Computed values

With transition-state theory on r2SCAN+rVV10, we obtain for the reaction O-H* + Mo(cht)(CO)3 → O-Mo(CO)3(cht·H)* (Mo(cht)(CO)3 = tricarbonyl(cycloheptatriene)molybdenum) on TiN(111), with a full layer of O in the places of the next N, and H on one O in three (0.93 nm² cell, gas at 10 Pa) (remark: this method missed its lab check on sticking probabilities; a higher saddle may lie on the way; a lower path may exist; a structure isn't fully relaxed; crowded by its periodic images; with estimated vibrations) a lg(k_rev/s⁻¹), T = 250 °C of 3.2.

With transition-state theory on r2SCAN+rVV10, we obtain for the reaction O-H* + Hf(OtBu)4 → O-Hf(OtBu)3* + tBuOH (Hf(OtBu)4 = tetrakis(tert-butoxo)hafnium) at a full inhibitor layer of butanethiol (bound by BuSH + OH* → C4H9S* + H2O; 3.3 per nm²), less one molecule per cell, on amorphous HfO2 with 6.7 OH per nm² (1.19 nm² cell, gas at 10 Pa) (remark: not checked against measurements; an unconfirmed saddle; one patch of a glass that a learned potential made; with estimated vibrations) a lg(k_rev/s⁻¹), T = 250 °C of 11.6 and a log10 γ (γ = reaction probability per collision) at 250 °C of -3.7.

Calculations on the reaction Mo(NtBu)2(NMe2)2 → Mo(NtBu)2(NMe2)* + NMe2* (Mo(NtBu)2(NMe2)2 = bis(tert-butylimido)bis(dimethylamido)molybdenum) at a full inhibitor layer of bis(dimethylamino)dimethylsilane (bound by SiMe2(NMe2)2 → SiC4H12N* + C2H6N*; 1.3 per nm²) on bare tungsten(110) (1.48 nm² slab cell, gas phase at 10 Pa) with transition-state theory on optB88-vdW//r2SCAN+rVV10 (remark: not checked against measurements; a product has no bond to the surface, and might desorb; the inhibitors move aside, over an unknown barrier; with estimated vibrations) yield a lg(k_rev/s⁻¹), T = 250 °C of -10.9.

With transition-state theory on r2SCAN+rVV10, we obtain for the reaction N-H* + MoCl5 → N-MoCl4* + HCl on α-cristobalite SiO2(101) with 4.9 NH2 per nm² (1.63 nm² cell, gas at 10 Pa) (remark: this method missed its lab check on sticking probabilities; the adsorbed by-product has given its proton to another atom; the slab has a lower form; the surface is metastable, as it has a lower form) a lg(k_rev/s⁻¹), T = 250 °C of 10.3.

Calculations on the reaction N-H* + Ru(EtCp)2 → N-Ru(EtCp)* + EtCpH (Ru(EtCp)2 = bis(ethylcyclopentadienyl)ruthenium) on a-Si₃N₄ with 4.3 NH₂/nm² and 4.3 NH/nm² (1.16 nm² slab cell, gas phase at 10 Pa) with transition-state theory on rev-vdW-DF2//r2SCAN+rVV10 (remark: this method missed its lab check on sticking probabilities; a higher saddle may lie on the way; a lower path may exist; its edge-sharing tetrahedra may be unusually reactive; one patch of a glass that a learned potential made; the slab has a lower form) yield a lg(k_rev/s⁻¹), T = 250 °C of 9.4 and a log10 γ (γ = reaction probability per collision) at 250 °C of -20.7.

Calculations on the reaction [C5H7O2]* + HfI4 → I* + [C5H7O2]HfI3* at a full inhibitor layer of acetylacetone (enol) (bound by Hacac → C5H7O2* + ½ H2; 2.7 per nm²) on bare Cu(111) (1.48 nm² cell, gas at 10 Pa) with transition-state theory on r2SCAN+rVV10 (remark: not checked against measurements; a product has no bond to the surface, and might desorb; from a constrained structure, not a true saddle; the top may be a constrained point on the way into the layer; with estimated vibrations) yield a lg(k_rev/s⁻¹), T = 250 °C of -14.3.

With transition-state theory on rev-vdW-DF2//r2SCAN+rVV10, we obtain for the reaction MoOCl4 → MoOCl3* + Cl* on bare cobalt(0001) (0.84 nm² slab cell, gas phase at 10 Pa) (remark: this method missed its lab check on sticking probabilities; a lower path may exist; its electronic state is in doubt; with estimated vibrations) a lg(k_rev/s⁻¹), T = 250 °C of 6.1.

With transition-state theory on rev-vdW-DF2//r2SCAN+rVV10, we obtain for the reaction Ru(chd)(CO)3 → Ru(chd)(CO)3* (between the inhibitors; Ru(chd)(CO)3 = tricarbonyl(1,3-cyclohexadiene)ruthenium) at a full inhibitor layer of 3-hexyne (bound by hexyne → C6H9* + ½ H2; 3.2 per nm²), less one molecule per cell, on bare ruthenium(0001) (1.57 nm² slab cell, gas phase at 10 Pa) (remark: not checked against measurements; from a constrained structure, not a true saddle; other bonds change too; the inhibitors move aside, over an unknown barrier; the top may be a constrained point on the way into the layer; with estimated vibrations) a lg(k_rev/s⁻¹), T = 250 °C of -10.2.